compound & space group & functional & result \\
\hline
Sr₂SnS₄ & Ama2 & r2SCAN+rVV10 & bulk elastic modulus 38 GPa \\
MgPtAu₄ & Cmmm & r²SCAN & volume per atom 16.9 Å3/atom \\
HfIr3 & P63/mmc & r²SCAN & heat of formation -0.81 eV atom⁻¹ \\
CaIr₂In & Pmma & r²SCAN & heat of formation -0.33 eV atom⁻¹ \\